Calculated properties

crystal  case  method  remark  rising-edge energy at 0.25 Mb in the O K-edge absorption spectrum [eV]  centre of gravity of the oxygen K-edge X-ray absorption spectrum over 528–548 eV [eV]  O K-edge NEXAFS peak position (1st of 2) [eV]  O K-edge photoabsorption peak location (no. 2 of 2) [eV]
amorphous InGaZnO4 of low density (5.24 g/cm³)  O atom (neighbours In at 2.12 Å (which has 6 O), In at 2.14 Å (5 O), In at 2.15 Å (6 O)), defect-free, quenched sample 8, 1 eV broadening, energy scale calibrated to ZnO's measured peak  LAK with a full core hole on r2SCAN geometries  such values missed their lab check; a learned potential made the glass  531.13  538.09  532.7  538.9